Rb₃Se₃Zr in C2/m
functional: r²SCAN+rVV10 shifted to the HSE06 gap
principal refractive index at 589 nm (12° from a): 2.07
refractive index at 589 nm for light polarized along b: 2.13
refractive index at 26° from [001] at a wavelength of 589 nm: 2.49

Bi₂F₈KLi in P1̄
functional: r²SCAN shifted to the HSE06 gap + spin-orbit coupling
principal refractive index at 589 nm (18° from b): 1.67
principal refractive index at 589 nm (31° from a): 1.71
refractive index at 25° from [001] at a wavelength of 589 nm: 1.71

MgS₄Y₂ in Cmc2₁
functional: r²SCAN shifted to the HSE06 gap
refractive index at 589 nm for light polarized along a: 2.59
refractive index at 589 nm for light polarized along b: 2.53
RI at 589 nm (along c): 2.51

Ag₂HgS₂Se₂Si in C2
functional: r²SCAN shifted to the HSE06 gap
refractive index at 48° from [001] at a wavelength of 589 nm: 2.87
refractive index at 589 nm for light polarized along b: 2.93
principal refractive index at 589 nm (23° from a): 3.02

1T-SSeSn
functional: r²SCAN+rVV10 shifted to the HSE06 gap
no(589 nm): 3.30
RI at 589 nm (along c): 3.21

Bi2Te3 in C2/m
functional: r²SCAN+rVV10 shifted to the HSE06 gap
principal refractive index at 589 nm (39° from a): 4.25
refractive index at 589 nm for light polarized along b: 6.90
refractive index at 44° from [001] at a wavelength of 589 nm: 6.59
expt.: Bi2Te3 (phase not stated): refractive index 9.2 (single crystal, in the basal plane, over 8-14 um wavelength)

Y3SbS6 in Cmc21
functional: r²SCAN shifted to the HSE06 gap
refractive index at 589 nm for light polarized along a: 2.89
refractive index at 589 nm for light polarized along b: 4.11
RI at 589 nm (along c): 3.45

NdRbSe₂ in R3̄m
functional: r²SCAN+rVV10 shifted to the HSE06 gap
no(589 nm): 2.48
RI at 589 nm (along c): 2.31